Crystal & Symmetry & Case & Functional & Remark & Resistivity from phonons at 300 K (in the basal plane) [μΩ cm] & Resistivity from phonons at 300 K (along c) [μΩ cm] & Electron-phonon coupling constant λ & Electrons' mean free path at 300 K [nm] & experiment \\
\hline
Mo$_{2}$WB$_{2}$ & P4/mbm, #127 & - & r2SCAN meta-GGA & - & 20.36 & 28.93 & 0.743 & 4.294 & - \\
HfGaSe & P4/nmm, #129 & - & r2SCAN meta-GGA & - & 17.75 & 304.6 & 0.597 & 7.287 & - \\
IrRhCu$_{2}$ & P4mm, #99 & - & r2SCAN meta-GGA & - & 15.10 & 16.35 & 0.288 & 7.263 & - \\
CdCu$_{6}$Si & P$\bar{6}$m2, #187 & - & r2SCAN meta-GGA & - & 11.56 & 6.834 & 0.369 & 11.27 & - \\
Ti$_{2}$ReB$_{2}$ & P4/mbm, #127 & - & r2SCAN meta-GGA & - & 18.87 & 6.362 & 0.202 & 18.47 & - \\
SrAg3Ga2 & P6/mmm & - & r2SCAN meta-GGA & - & 40.52 & 22.04 & 0.717 & 4.735 & - \\
V$_{5}$RuGe$_{2}$ & P$\bar{4}$m2, #115 & - & r2SCAN meta-GGA & - & 77.87 & 58.32 & 0.522 & 2.706 & - \\
In$_{2}$AlP$_{3}$ & P$\bar{3}$m1, #164 & (0001) in-plane biaxial strain of -3%, no out-of-plane cell relaxation & r2SCAN meta-GGA & - & 37.96 & 41.23 & 0.810 & 3.738 & - \\
BaPtSi$_{3}$ & I4mm, #107 & - & r2SCAN meta-GGA & - & 23.07 & 39.17 & 0.535 & 6.766 & electron–phonon coupling constant 0.5 (BaNiSn3 type) \\
BaCaAgAu$_{2}$ & I$\bar{4}$m2, #119 & - & r2SCAN meta-GGA & - & 25.21 & 13.65 & 0.273 & 11.27 & - \\
HfIrCu$_{2}$ & P4/mmm, #123 & constrained to the HfIrRh$_{2}$ lattice & r2SCAN meta-GGA & - & 22.14 & 56.07 & 0.485 & 4.447 & - \\
WPtCu & P4/nmm, #129 & - & r2SCAN meta-GGA & - & 9.743 & 23.46 & 0.290 & 13.23 & - \\
Ta2AlC MAX phase & P63/mmc & - & GGA-PBEsol & - & 9.711 & 49.31 & 0.306 & 10.62 & resistivity 23 μΩ cm (273 K) \\
NbW$_{5}$Ta$_{2}$ & I4/mmm, #139 & constrained to the NbW$_{5}$Mo$_{2}$ lattice & GGA-PBEsol & - & 3.384 & 3.346 & 0.193 & 24.73 & - \\
VP (vanadium monophosphide) & P$\bar{6}$m2, #187 & - & GGA-PBEsol & - & 35.15 & 14.10 & 0.158 & 13.62 & - \\
Nb$_{3}$TiC$_{2}$Sn$_{2}$ & P3m1, #156 & - & r2SCAN meta-GGA & - & 15.72 & 73.77 & 0.443 & 6.474 & - \\
LaY$_{4}$Cd & P4/mmm, #123 & - & r2SCAN meta-GGA & doubtful & 118.3 & 228.3 & 0.939 & 1.494 & - \\
MoPdZn2 & P4/mmm & on the lattice of NbPdZn2 & GGA-PBEsol & doubtful: it relaxed to a cell whose proportions differ from the given one's by over 8% & 21.22 & 25.37 & 0.619 & 4.575 & - \\
Hf3ZrN2S2 & P3m1 & on the lattice of Hf3ZrC2S2 & r2SCAN meta-GGA & - & 32.28 & 95.30 & 0.908 & 3.131 & - \\
LaCoIn$_{5}$ & P4/mmm, #123 & - & GGA-PBEsol & - & 11.92 & 19.97 & 0.209 & 13.60 & - \\
CaHfPt$_{2}$Al & I$\bar{4}$m2, #119 & - & r2SCAN meta-GGA & - & 36.57 & 46.08 & 0.504 & 3.959 & - \\
TiMo$_{2}$GaC$_{2}$ & P6$_{3}$/mmc, #194 & constrained to the TiMo$_{2}$AlC$_{2}$ lattice & r2SCAN meta-GGA & - & 42.58 & 129.7 & 0.587 & 3.278 & - \\
NbO & Pm-3m & -0.5% uniaxial strain along [111] & GGA-PBEsol & - & 14.59 & 14.51 & 0.465 & 9.183 & unstrained NbO (NaCl type, Pm-3m): resistivity 13 μΩ cm (300 K) \\
TaAgPtNi & I$\bar{4}$m2, #119 & - & r2SCAN meta-GGA & - & 49.34 & 228.7 & 0.722 & 2.733 & - \\